HSE06 hybrid DFT run on Ge3Cl2Br4 (P-3m1, No. 164) finished: theoretical energy band gap = 3.1 eV